Simulation summary

Within HSE06 hybrid DFT, F on O's site next to N on O's site in theta-Al2O3 (C2/m) (charge +1, spin 1/2, on the O site with 3 Al at a mean 1.83 Å and the O site with 3 Al at a mean 1.79 Å, about C1 symmetry, nucleus: Al with 3 O at 1.75 to 1.79 Å and 1 N at 1.83 Å, 1.83 Å from the atom with the most spin) is found to have a ²⁷Al nuclear quadrupole coupling constant (NQCC) of 5.23 MHz, a nuclear quadrupole coupling asymmetry η of 0.63, an integrated spin magnetization in the atom's Voronoi volume of 0.004 electrons, an integrated s spin density inside the atomic PAW sphere of -0.004 electrons, a PAW-sphere p spin population of the atom of -0.004 electrons and a d contribution to the site's PAW-sphere spin magnetisation of 0.004 electrons. the homogeneous gas reaction in which Pt(CH₃)₂(CO)₂ oxidatively adds CH₃CH₂I to afford Pt(C₂H₅)(CH₃)₂I(CO)₂ was studied in transition-state theory with Eckart tunneling on ωB97M-V//ωB97X-D3(BJ) (remark: this method missed its lab check on rates; may be far slower at low pressure; backside and radical paths weren't searched), where its base-10 logarithm of the high-pressure-limit probability of reaction per collision at 100 °C equals -34.0, its base-10 logarithm of the high-pressure-limit probability of reaction per collision at 200 °C equals -28.1, its base-10 logarithm of the high-pressure-limit probability of reaction per collision at 300 °C equals -24.1 and its base-10 logarithm of the high-pressure-limit probability of reaction per collision at 400 °C equals -21.4. An N atom (in C11H24HfN3; bonded to 2 C and Hf, and to Hf of the surface) of reacted HfCp(NMe2)3 (turned into C11H24HfN3 (with H from the slab, on Hf and O)) on HfO₂(001) (monoclinic, hydroxylated, bridging OH at 7.6 nm⁻²) (coverage 0.95 per nm²) was studied in HSE06 ΔSCF on r2SCAN+rVV10 geometries (remark: not checked against measurements; other products may be lower), where its core-level N 1s binding-energy shift relative to N bonded to 2 C and Hf in gaseous HfCp(NMe2)3, a mean over 3 such atoms equals 0.59 eV. An O atom (bonded to 2 Ga and 1 Zn; 3.70 Å from the defect) at interstitial H (charge -1; as a hydroxyl; nearest metals Ga at 2.2 Å, Ga at 2.2 Å, Zn at 2.4 Å, Ga at 2.9 Å and Ga at 3.1 Å) in amorphous gallium zinc oxide with an atomic Ga:Zn ratio of 2:1 was studied in r2SCAN meta-GGA (remark: not checked against measurements; a learned potential made the glass; metals trap two of the electrons; without the cell's charged background, about 0.2 eV higher per unit of positive charge; with the core hole its sign may differ), where its O 1s BE shift (initial state only) vs. mean O BE of the defect-free film equals 0.12 eV and its initial-state O 1s core-level binding energy shift relative to the same atom in the defect-free structure equals 0.09 eV. Within DD-PBE0 on HSE06 geometries, rhenium on the gallium site in wurtzite gallium(III) nitride (charge +3, spin 1/2, about Cs symmetry, nucleus: Ga with 4 N at 1.91 to 2.08 Å, 3.25 Å from the atom with the most spin, mean of 2 alike) is found to have a C_Q(⁶⁹Ga) of 43.0 MHz and an integrated spin magnetization in the atom's Voronoi volume of 0.012 electrons. Within RPBE//rev-vdW-DF2, Si₂H₆(ads) → SiH₃SiH₂(ads) + H(ads) on Mo(321) at an I precoverage of 6.3 nm⁻² (1.11 nm² cell) (remark: the layer rearranges into a higher form than its reference, and a lower one may exist; an adsorbate has partly split; an adsorbed state may be short-lived; it may split as it lands; the saddle is mainly another motion than the bond's breaking) is found to have an activation energy from the adsorbed reactant of 0.18 eV. Within HISS, lanthanum on the zirconium site in monoclinic zirconium oxide (P2₁/c) (net spin 3 μB at charge +2 and 2 μB at charge +1) (remark: the same atoms are lower as another defect) is found to have a mass-weighted structural difference ΔQ = (Σ m_i ΔR_i²)^½ between charge states +2 and +1 of 2.89 amu^½ Å and a largest atomic displacement between the +2 and +1 charge states of 0.17 angstrom. Within PBEsol at r2SCAN's lattice, aluminum on the silicon site neighboring a vacancy on the carbon sublattice in 4H-silicon carbide (4H polytype, charge -2, Cs symmetry) is found to have a mean separation of the defect's aluminum atom from 3 neighbouring carbon atoms of 2.055 angstrom. Within DFT (PBEsol), diffusion of the pair of substitutional Pd and a vacancy on Ni sites along the Σ5 (310)[001] symmetric tilt grain boundary in CsCl-type NiAl (remark: not checked against measurements; a path might leave an antisite behind; a lower path may exist) is found to have a migration barrier along [13̄0] of 3.29 eV, a lowest-direction migration energy relative to bulk of -0.71 eV and a migration barrier in the easiest direction minus the bulk's, plus the segregation energy of -1.48 eV. Dissolved W in OsAl (Pm-3m) (rich limits set by the pure elements or spontaneous vacancies, ignoring other compounds) was studied in RPBE on r2SCAN geometries (remark: the same calculation in r2SCAN missed its lab check), where its Os-rich equilibrium activation enthalpy of diffusion via V_Al, with its most stable site as the zero of energy equals 7.15 eV and its equilibrium activation energy for diffusion by the Al vacancy mechanism, relative to its most stable site (Al-rich limit) equals 7.88 eV. Within r2SCAN meta-GGA, carbon on the oxygen site in rock-salt magnesia (net spin 1 μB at charge -1 and 0 μB at charge -2) (remark: the carrier changes its orbital on the way; such barriers missed their lab check, and real ones can be far lower) is found to have a classical electron capture barrier at charge -1 from the configuration coordinate diagram of 0.03 eV, an electron capture barrier from Marcus theory (initial charge state -1) of 0.03 eV and a Marcus barrier for valence-band hole capture by the -2 charge state of 2.17 eV. Within binary-encounter-Bethe (BEB) theory on G0W0 levels//ωB97X-D3(BJ), gaseous PH(SiH3) (name: hydrido(silyl)phosphorus) (remark: this method missed its lab check) is found to have a peak value of the total electron ionisation cross-section Q_ion of 9.13 Å². WF₆ on clean tetragonal SrTiO₃(001) with an outermost TiO₂ layer (coverage 0.83 per nm², intact) was studied in r2SCAN+rVV10 (remark: the real surface's reconstruction is left out; at best metastable, as a reacted form is lower in r2SCAN+rVV10), where its minimum F-Ti distance between adsorbate F and surface Ti equals 1.97 angstrom, its minimum W-O distance between adsorbate W and surface O equals 1.85 angstrom and its largest Δd(W-F) on adsorption equals 0.262 angstrom. Al-doped polar orthorhombic Hf₀.₂₅Zr₀.₇₅O₂ (Pca2₁) with Al on 12.5% of cation sites and charge-compensating vacancies on 3.12% of O sites (stress-free, one quasi-random Zr21Hf7Al4O62 cell, single domain, axis 1 the long one and 3 along the polarization as counted from fluorite) was studied in DFT-LDA (remark: not checked against measurements; a more distorted form of the stress-free polar phase is lower), where its C11 equals 327 GPa, its C22 equals 374 GPa, its C33 equals 360 GPa, its C23 equals 132 GPa, its C13 equals 113 GPa and its C12 equals 142 GPa. polar orthorhombic (Pca21) Hf₀.₅Zr₀.₅O₂ with Y on 9.38% of the cation sites and V on 9.38% of the cation sites (stress-free, one quasi-random Hf13Zr13Y3V3O64 cell, uniform polarization reversal through the tetragonal structure) was studied in r2SCAN meta-GGA (remark: not checked against measurements; the polar phase is strongly distorted), where its barrier height for polarization switching equals 38.2 meV per formula unit, its end-point energy difference of the switching path (final minus initial) at fixed dopant arrangement equals 9.6 meV per formula unit and its c-axis spontaneous polarization, half the polarization change on switching equals 33.7 μC/cm². Within RPBE, diffusion of N along the (112̄4)[11̄00] symmetric tilt GB in hcp Ru (remark: the same calculation in r2SCAN missed its lab check) is found to have an energy of substitutional N above the most favourable N configuration there of 0.92 eV and a relative energy of interstitial N, referenced to the most stable N state there of 0.00 eV. An ordered monolayer of the carboxylic acid C19H38O2 (R-COOH → RCOO* + ½ H2, R = octadecyl) on bare Pd(111) (4.36 molecules per nm², 2 per cell) was studied in rev-vdW-DF2 (remark: r2SCAN+rVV10's magnetism here may be an artefact), where its total number of gauche linkages in the tails equals 0 per cell, its number of adsorbate–surface bonds averaged over the molecules equals 2 per molecule and its average O(molecule)–Pd(surface) bond distance equals 2.10 angstrom. A free-standing (112) slab, 1.37 nm thick, of titanium trialuminide (Al₃Ti) (I4/mmm) (D022 structure, 6 atomic layers) was studied in RPBE on rescaled r2SCAN geometries (remark: functionals differ widely on its moments), where its highest atom-resolved magnetic moment equals 0.00 Bohr magnetons. substitutional C on a Si site at the C54 TiSi₂(001)/Ta-terminated WC-type TaN(0001) coincidence interface (most stable site, one solute atom per 1.38 nm², matched at 7:19 surface cells, rotated by 4.2°, TaN strained by -1.2% and -1.8%, with a the shortest axis and c the longest) was studied in r2SCAN meta-GGA (remark: an idealized interface, with no sites tried inside the TaN; the host has moments that may be an artifact), where its shortest C–Si interatomic distance involving the solute equals 2.04 angstrom, its shortest C–Ti interatomic distance involving the solute equals 2.25 angstrom, its shortest C–Ta interatomic distance involving the solute equals 2.42 angstrom, its Bader charge of solute C equals -2.10 e and its carbon solute atomic volume from Voronoi analysis equals 11.1 Å³. Within LAK on r2SCAN geometries, an O atom (bonded to 2 Ga and 1 Zn; 2.90 Å from the defect) at an O vacancy holding one H (charge +1; as H on metal; the missing O was bonded to 3 Ga; nearest metals Ga at 1.9 Å, Ga at 2.4 Å, Ga at 2.8 Å, Zn at 2.9 Å and Zn at 3.4 Å) in amorphous gallium zinc oxide with an atomic Ga:Zn ratio of 1:1 (remark: such values missed their lab check; a learned potential made the glass) is found to have a ¹⁷O NMR quadrupolar coupling parameter C_Q of 4.38 MHz. An O atom (bonded to 2 Ga at 1.81 to 1.83 Å) in amorphous Ga2O3 (defect-free, quenched sample 5) was studied in r2SCAN with semicore states (remark: such values missed their lab check; a learned potential made the glass; the sign means little, as η is near 1), where its ¹⁷O NMR quadrupolar coupling parameter C_Q equals 4.89 MHz. Within HSE06 on r2SCAN geometries, an extra Ge atom in amorphous AlN (charge +4, Fermi level at mid-gap, mean over cells' lowest sites) (remark: not checked against measurements; a learned potential made the glass) is found to have an E_sol (ref. free Ge atom) of 0.35 eV. Within r2SCAN+rVV10//rev-vdW-DF2, the reaction Me-amd* → CH3NC(CH3)NCH2* + H* on Ni/Si-terminated NiSi(010) (axes b < a < c) (Me-amd: N,N'-dimethylacetamidinate) (remark: not checked against measurements) is found to have a surface reaction energy ΔE, each adsorbate in its own cell of -0.51 eV. Within r2SCAN on HSE06 geometries, carbon on the oxygen site neighboring an interstitial potassium atom in low quartz (silicon dioxide) (charge +1, spin 1, about C1 symmetry, nucleus: K with 6 O at 2.43 to 2.85 Å and 1 C at 2.75 Å, part of the defect, 2.75 Å from the atom with the most spin) is found to have an eQV_zz/h for the potassium-39 nucleus of -5.53 MHz and an integrated spin magnetization in the atom's Voronoi volume of 0.034 electrons.